First-principles data

* Zr at the symmetric Σ7 [-111] tilt grain boundary on the (321) plane in bcc Mo, one solute atom per 0.93 nm²: RPBE (remark: the same calculation in r2SCAN missed its lab check) E$_{seg}$,min (from a bulk Mo substitutional site, negative if bound) -0.87 eV